Simulation summary

Formula; Symmetry; Case; Functional; Remark; Result
BaSb2Ga2O7; R32; -; DFT-r2SCAN; -; volume 18.1 Å³ per atom
Br2Cl4Tl2W; C2/m; neutral Cl-on-Br antisite, supercell size: 36 atoms, reference: pure elements; DFT-HSE06; doubtful: it includes the strain energy of another functional's geometry; defect formation energy -1.21 eV